DFT results

Q: What does r2SCAN meta-GGA give for trigonal ScMo2SiS7 [P312]?
A: The enthalpy of formation is -1.16 eV/atom.

Task: estimate the an independent-particle absorption spectrum (r²SCAN, shifted to HSE06's gap) result for monoclinic LiTiOF3 [Pc] (gap: HSE06, wavelength: 546, thickness: 500).
Answer: calculated absorption onset relative to the band gap 0.00 eV, refractive index at a wavelength of 546 nm 1.81 and birefringence at 546 nm 0.246

Task: estimate the Boltzmann equation in r²SCAN result for Ag2InGaTe4 [I-4] (temperature: 300).
Answer: average κL at 300 K (BTE, r2SCAN) 1.67 W/(m·K), lowest principal lattice thermal conductivity at 300 K from the phonon Boltzmann equation with r2SCAN force constants 1.67 W/(m·K), ratio of maximum to minimum directional lattice thermal conductivity at 300 K from the Boltzmann transport equation with the r2SCAN functional 1.01, r2SCAN BTE mode-averaged phonon linewidth normalized by frequency at 300 K 3.98 % and relative coherence contribution to the lattice thermal conductivity at 300 K (BTE, r2SCAN) 4.65 %

Q: What does r2SCAN meta-GGA give for monoclinic Cu2Te [C2/m]?
A: The modulus of elasticity in shear is 16 GPa and the E is 39 GPa.

Q: What does HSE06 hybrid DFT give for monoclinic Li2Ca3NiO6 [C2/m]?
A: The calculated VBM–CBM gap is 2.44 eV.

Q: What does Meep, on r²SCAN give for tetragonal Nb17V6Tc8O16 [I4/mmm]?
A: The WGP extinction ratio at 365 nm is 36.0 dB and the wire grid polarizer transmission (365 nm) is 66 %.

Task: estimate the r²SCANh result for Ba2CuO3 [Immm].
Answer: calculated direct band gap 2.41 eV, calculated band gap with SOC 2.19 eV, calculated density 6.31 g/cm3 and E_hull (compound itself excluded from the hull) -19 meV atom⁻¹

Task: estimate the r²SCAN+U result for cubic Nd2Mn2O7 [Fd-3m] (remark: 4f moments left out).
Answer: site magnetic moment (max.) 2.78 μB, magnetic polarization J 0.53 T and energy of the lowest non-ferromagnetic order relative to the ferromagnetic state 6 meV per magnetic atom

Task: estimate the r²SCAN+U result for rhombohedral ZnBeFe2Si2O8 [R3].
Answer: site magnetic moment (max.) 3.37 μB, magnetic polarization J 0.00 T and energy of the lowest non-ferromagnetic order relative to the ferromagnetic state -2 meV per magnetic atom

Q: What does r²SCAN+rVV10 give for beta-SrCN2 [R-3m]?
A: The magnetic moment per atom is 0.00 μ_B/atom.

Q: What does r2SCAN meta-GGA give for monoclinic LuB3O6 [Cc] (remark: without LO-TO splitting)?
A: The highest Γ-point phonon frequency is 1466 1/cm.

Task: estimate the r2SCAN meta-GGA result for trigonal Al2Zr5N8 [P-3m1].
Answer: modulus of elasticity in shear 106 GPa and E 275 GPa